amorphous InGaZnO4 (cooled at 270 K/ps), O atom (bonded to 1 In and 2 Ga; 3.11 Å from the defect) at interstitial H (charge -1; as a hydroxyl; nearest metals Ga at 2.5 Å, Ga at 2.6 Å, Zn at 2.6 Å, In at 2.7 Å and Ga at 2.8 Å) | LAK on r2SCAN geometries (remark: such values missed their lab check; a learned potential made the glass; it may ionize in a larger cell; metals trap two of the electrons, and in HSE06 such forms are almost never as stable as charge +1; includes a lasting rearrangement of the glass) | oxygen-17 quadrupolar coupling C_Q 4.22 MHz